Calculated properties

Within r2SCAN, CaPdRuSi2 in I-4m2 is found to have a density of states within about 0.2 eV of the Fermi level of 0.319 states/eV per atom.
Within PET-OMat-S (machine-learned potential), costibite CoSbS in Pmn21 (remark: without LO-TO splitting) is found to have a highest zone-center phonon frequency of 332 cm-1.
HfTaCSb in P-6m2, hexagonal was studied in PET-OMat-S (machine-learned potential), where its volume equals 17 Å³/atom.
InGa5Sb4As2 in P1 was studied in r2SCAN, where its formation energy equals -0.3 eV/atom.
K2AuBi in Cmcm, orthorhombic was studied in PBEsol, where its computed band gap equals 0.9 eV.
Nb3V2Cr in Cmmm, orthorhombic (+3.6% biaxial strain parallel to (001)) was studied in vdW-DF3-opt2, where its density of states within about 0.2 eV of the Fermi level equals 1.437 states/eV per atom.
Ge3C in R3m, rhombohedral was studied in PBEsol, where its density of states within about 0.2 eV of the Fermi level equals 0.161 states/eV per atom, its mean Fermi velocity equals 4.304 10⁵ m/s, its shear modulus (Hill average) equals 49.06 GPa, its Young's modulus (Hill average) equals 124.7 GPa, its elastic constant C11 equals 138.6 GPa and its elastic constant C12 equals 57.81 GPa.
Within LDA, SrPbF6 in Fm-3m, cubic is found to have a mean electron effective mass of 0.87 m_e.
AgHg2GaTe4 in I-42m was studied in r2SCAN, where its volume equals 33 Å³/atom.
NbW4Mo in C2/m, monoclinic (ε_[010] = +1.5%, uniaxial) was studied in r2SCAN (remark: without LO-TO splitting), where its highest zone-center phonon frequency equals 272 cm-1.
Within LDA, PbFCl-type LaSeF in P4/nmm (remark: without LO-TO splitting) is found to have a highest zone-center phonon frequency of 304 cm-1.
NiGa2S4 in C2/m, monoclinic was studied in BEEF-vdW, where its net magnetic moment equals 0.0 μB/atom.
CrCo5 in P4/mmm, tetragonal was studied in MS-B86bl, where its density of states within about 0.2 eV of the Fermi level equals 0.751 states/eV per atom, its spin polarisation near the Fermi level equals -22.17 % and its largest spin moment on one atom equals 1.823 μB.
Within HSE06, Sn2Si2CGe3 in Amm2, orthorhombic is found to have a formation energy of 0.4 eV/atom.
VSn3 in I4/mmm was studied in PBEsol (remark: doubtful: differences from other cells or methods may come from unequal k-meshes, smearings or other settings), where its largest spin moment on one atom equals 2.692 μB.
Within LDA (VWN)+U, Ba2ScFeO6 in Fm-3m (remark: not the ground state) is found to have a largest spin moment on one atom of 2.694 μB.